| Formula | System | Theory | Remark | Result |
|---|---|---|---|---|
| La- and Nb-codoped o-ZrO<sub>2</sub> (Pca2₁), La at 6.25% and Nb at 6.25% of the cation sublattice | (001) film, equibiaxial strain 0%, one SQS realization, cell contents Zr<sub>28</sub>La<sub>2</sub>Nb<sub>2</sub>O<sub>64</sub> | r2SCAN+rVV10 | not checked against measurements | calculated band gap (counting any defect levels) 3.54 eV |
| antipolar Pbca HfO<sub>2</sub> co-doped with 6.25% Y and 3.12% Ce on the cation sublattice and charge-compensated by 1.56% vacancies on the O sublattice | zero pressure, one Hf<sub>29</sub>Y<sub>2</sub>CeO<sub>63</sub> SQS | r²SCAN | not checked against measurements | calculated band gap (counting any defect levels) 2.06 eV |
| rs-AlN doped with 6.25 cat.% Zn and compensated by V_N on 2.08% of the N sites | zero pressure, one Al<sub>45</sub>Zn<sub>3</sub>N<sub>47</sub> SQS | r²SCAN | the same calculation in HSE06 missed its lab check | calculated band gap (counting any defect levels) 1.25 eV |
| antiparallel bilayer of WSi2N4 on MoSi2N4 in AbBcBbA BaAcAaB stacking | anion positions in capital letters, lowest plane first, strained to remove the lattice mismatch | HSE06 on r2SCAN+rVV10 geometries | not checked against measurements | calculated band gap 2.06 eV |
| wurtzite GaN | stress-free | HSE06 on r2SCAN+rVV10 geometries | this method missed its lab check | calculated band gap 3.26 eV |
| tetragonal (P42/nmc) HfO2 with Ti on 3.12% of the cation sites | stress-free, one quasi-random Hf31TiO64 cell | HSE06 | not checked against measurements | calculated band gap (counting any defect levels) 5.36 eV |
| (Mg, Ta)-codoped w-GaN with Mg on 4.17% and Ta on 2.08% of cation sites | zero pressure, one Ga<sub>45</sub>Mg<sub>2</sub>TaN<sub>48</sub> SQS | HSE06 | this method missed its lab check | calculated band gap (counting any defect levels) 3.16 eV |
| wurtzite GaN doped with 4.17% Sb on the cation sites | zero pressure, one Ga<sub>46</sub>Sb<sub>2</sub>N<sub>48</sub> SQS | LDA | the same calculation in HSE06 missed its lab check | calculated band gap (counting any defect levels) 0.82 eV |
| layered hexagonal AlN alloyed with Gd (4.17% of the cation sublattice), flat layers imposed | zero pressure, one Al<sub>46</sub>Gd<sub>2</sub>N<sub>48</sub> SQS | r²SCAN | the same calculation in HSE06 missed its lab check; 4f levels left out | calculated band gap (counting any defect levels) 3.67 eV |
| wurtzite Al0.83Sc0.17N with Y on 2.08% of the cation sites | stress-free, one quasi-random Al39Sc8YN48 cell | HSE06 on r2SCAN+rVV10 geometries | this method missed its lab check | calculated band gap (counting any defect levels) 5.06 eV |
| layered hexagonal GaN alloyed with Sc (33.3% of the cation sublattice), flat layers imposed | epitaxial constraint: wurtzite-phase (0001), biaxial strain 0%, single quasirandom configuration, Ga<sub>32</sub>Sc<sub>16</sub>N<sub>48</sub> | HSE06 on r2SCAN+rVV10 geometries | this method missed its lab check | calculated band gap (counting any defect levels) 3.25 eV |
| polar orthorhombic (Pca21) HfO2 with Zr on 75% of the cation sites, with the dopants filling adjacent cation planes in turn, normal to the polar phase's b axis | stress-free, Zr24Hf8O64 cell | r2SCAN+rVV10 | - | calculated band gap (counting any defect levels) 4.51 eV |
| anatase cell of 16 TiO<sub>2</sub> units with Ga occupying 3 of the Ti sites and 1 of the interstitial sites | lowest in energy of the arrangements tried, cell shape and volume relaxed, space group P1 | DD-PBE0 on r2SCAN+rVV10 geometries | not checked against measurements | calculated band gap 3.46 eV |
| single-layer NbOCl<sub>2</sub> with the NbOI<sub>2</sub>-type structure | geometry optimization started from a polar phase | LDA | not checked against measurements | calculated band gap 0.64 eV |
| Ce-doped polar orthorhombic HfO<sub>2</sub> (Pca2₁) with Ce on 6.25% of cation sites | on a (111) polar-phase template at -1% epitaxial strain, in its own energetically favored orientation, one Hf<sub>30</sub>Ce<sub>2</sub>O<sub>64</sub> quasirandom configuration | HSE06 on r2SCAN+rVV10 geometries | not checked against measurements | calculated band gap (counting any defect levels) 4.06 eV |
| Pca2₁ HfO<sub>2</sub> with 3.12% Ba on cation sites, compensated by vacancies on 1.56% of O sites | (001) film, in-plane biaxial strain +1%, a single quasi-random Hf<sub>31</sub>BaO<sub>63</sub> configuration, best (lowest) unconstrained path found for reversing P in 32 f.u. | HSE06 on r2SCAN+rVV10 geometries | - | calculated band gap (at the transition state) 5.62 eV |
| sphalerite-structure GaN:(Mg,Si) with 4.17 at.% Mg and 4.17 at.% Si relative to all cations | zero pressure, one Ga<sub>44</sub>Mg<sub>2</sub>Si<sub>2</sub>N<sub>48</sub> SQS | HSE06 on r2SCAN+rVV10 geometries | this method missed its lab check | calculated band gap (counting any defect levels) 2.88 eV |
| wurtzite AlN doped with 2.08% B on the cation sites | unstressed, one Al<sub>47</sub>BN<sub>48</sub> SQS, +P to −P along the lowest unconstrained path located, 48 f.u. switched | HSE06 on r2SCAN+rVV10 geometries | - | calculated band gap (at the transition state) 5.16 eV |
| wurtzite-phase Al<sub>0.67</sub>Sc<sub>0.33</sub>N in which phosphorus occupies 8.33% of the anion positions | zero pressure, one Al<sub>32</sub>Sc<sub>16</sub>P<sub>4</sub>N<sub>44</sub> SQS | GGA-PBEsol | the same calculation in HSE06 missed its lab check | calculated band gap (counting any defect levels) 1.86 eV |
| antipolar Pbca-Hf<sub>0.5</sub>Zr<sub>0.5</sub>O<sub>2</sub> with 6.25% of the host cations replaced by gadolinium and 1.56% of the oxygen sites left vacant to compensate | on a (001) polar-phase template at +1% epitaxial strain, in its own energetically favored orientation, one Hf<sub>15</sub>Zr<sub>15</sub>Gd<sub>2</sub>O<sub>63</sub> quasirandom configuration | HSE06 on r2SCAN+rVV10 geometries | not checked against measurements; 4f levels left out | calculated band gap (counting any defect levels) 5.06 eV |
| anatase cell of 8 TiO<sub>2</sub> units with 1 of its titanium atoms replaced by hafnium | P-42m, cell relaxed at zero pressure | GGA-PBEsol | not checked against measurements | calculated band gap 2.15 eV |
| wurtzite Al<sub>0.83</sub>Sc<sub>0.17</sub>N doped with 12.5% Lu on the cation sites | zero pressure, one Al<sub>34</sub>Sc<sub>8</sub>Lu<sub>6</sub>N<sub>48</sub> SQS | GGA-PBEsol | the same calculation in HSE06 missed its lab check | calculated band gap (counting any defect levels) 3.36 eV |
| B-alloyed AlN in the layered hexagonal phase (layers held flat, 8.33% B on cation sites, ordered in full columns along c) | unstrained Al<sub>44</sub>B<sub>4</sub>N<sub>48</sub> supercell | HSE06 on r2SCAN+rVV10 geometries | this method missed its lab check | calculated band gap (counting any defect levels) 4.10 eV |
| Ruddlesden-Popper phase Ca<sub>3</sub>Zr<sub>2</sub>O<sub>7</sub> | (001) film at -2% biaxial strain, space group Cmc21 | DD-PBE0 on r2SCAN+rVV10 geometries | not checked against measurements | calculated band gap 6.32 eV |
| layered hexagonal (held flat) AlN with Lu on 16.7% of the cation sites | clamped to the wurtzite phase's (0001) plane at 0% biaxial strain, one quasi-random Al40Lu8N48 cell | r²SCAN | the same calculation in HSE06 missed its lab check | calculated band gap (counting any defect levels) 2.65 eV |
| cubic zinc-blende AlN with 16.7% of the cations substituted by Gd | zero pressure, one Al<sub>40</sub>Gd<sub>8</sub>N<sub>48</sub> SQS | HSE06 on r2SCAN+rVV10 geometries | this method missed its lab check; 4f levels left out | calculated band gap (counting any defect levels) 3.98 eV |
| polar orthorhombic (Pca21) HfO2 with Al on 6.25% of the cation sites and compensating vacancies on 1.56% of the O sites | (001) film at -3% biaxial strain, one quasi-random Hf30Al2O63 cell | r2SCAN+rVV10 | not checked against measurements | calculated band gap (counting any defect levels) 4.39 eV |
| tetragonal P42/nmc Hf<sub>0.5</sub>Zr<sub>0.5</sub>O<sub>2</sub> with Al substituting 6.25% of the cation sites and charge-compensating vacancies on 1.56% of the O sites | on a (111) polar-phase template at -1% epitaxial strain, in its own energetically favored orientation, one Hf<sub>15</sub>Zr<sub>15</sub>Al<sub>2</sub>O<sub>63</sub> quasirandom configuration | LDA | not checked against measurements; the tetragonal cell is distorted, and is tetragonal only on average | calculated band gap (counting any defect levels) 4.04 eV |
| antipolar orthorhombic (Pbca) HfO2 with Al on 12.5% of the cation sites, Ge on 6.25% of the cation sites and compensating vacancies on 3.12% of the O sites | stress-free, one quasi-random Hf26Al4Ge2O62 cell | GGA-PBEsol | not checked against measurements | calculated band gap (counting any defect levels) 3.88 eV |
| tetragonal P42/nmc ZrO<sub>2</sub> with Ca substituting 3.12% of the cation sites and charge-compensating vacancies on 1.56% of the O sites | on a (111) polar-phase template at +1% epitaxial strain, in its own energetically favored orientation, one Zr<sub>31</sub>CaO<sub>63</sub> quasirandom configuration | HSE06 on r2SCAN+rVV10 geometries | not checked against measurements | calculated band gap (counting any defect levels) 5.47 eV |
| layered hexagonal AlN alloyed with Lu (8.33% of the cation sublattice), flat layers imposed | epitaxial constraint: wurtzite-phase (0001), biaxial strain -1%, single quasirandom configuration, Al<sub>44</sub>Lu<sub>4</sub>N<sub>48</sub> | LDA | the same calculation in HSE06 missed its lab check | calculated band gap (counting any defect levels) 2.69 eV |
| m-phase ZrO<sub>2</sub> (P21/c) with a silicon content of 6.25% of all cations | on a (001) polar-phase template at 0% epitaxial strain, in its own energetically favored orientation, one Zr<sub>30</sub>Si<sub>2</sub>O<sub>64</sub> quasirandom configuration | LDA | not checked against measurements | calculated band gap (counting any defect levels) 3.77 eV |